Computed values

crystal & system & functional & remark & core-level Hf 4f7/2 binding-energy shift (relative to the substrate's own line) [eV] \\
\hline
fluorinated monoclinic HfO$_{2}$(001) with 7.6 × 10¹⁴ bridging F atoms/cm² & surface Hf atom (bonded to 5 O and 2 F, and to O of the adsorbate; 1.4 Å below the adsorbate-free surface's top heavy atom) beside adsorbed atomic O, coverage 0.95 × 10¹⁴ cm⁻² & HSE06 ΔSCF on r2SCAN+rVV10 geometries & its lab check passed, but had no case like this; one of several forms of this termination; the surface is metastable, as it has a lower form; less sure for a transition metal in a compound & 0.48 \\